DFT results

* Sn2Ca2AsP (P4mm): DFT-LDA average DOS within approximately ±0.4 eV of the Fermi level 0.238 states/eV per atom, Hill-averaged shear modulus GH 30.97 GPa, Young's modulus (Voigt–Reuss–Hill average) 77.48 GPa, C11 90.56 GPa, C12 56.20 GPa, C13 15.37 GPa
* Zn2Ir2VTiMg2 (Pmn21), (2+2) SL: DFT-LDA B0 167 GPa
* InAuCuZr3 (Pmma), (2+2) SL: GGA-PBEsol volume per atom 18.9 Å³ per atom
* GeC (Cmmm): GGA-PBEsol (remark: doubtful: the gap is so narrow that the bands may be inverted) electron effective mass m* 0.10 m_0
* Co2LiSi (Fm-3m): DFT-LDA volume per atom 9.6 Å³ per atom
* CrVMoTaC2 (Pm), (1+1) SL: r²SCAN average distance from Cr to its 3 nearest neighbors 2.001 Å, average distance from V to its 3 nearest neighbors 2.050 Å
* Ga2ZnLaGe (I4mm): PET-OMat-S (machine-learned potential) ΔHf -0.46 eV per atom
* Pt2Nb (Immm): WC (remark: doubtful: it includes the strain energy of another functional's geometry) ΔHf -0.73 eV per atom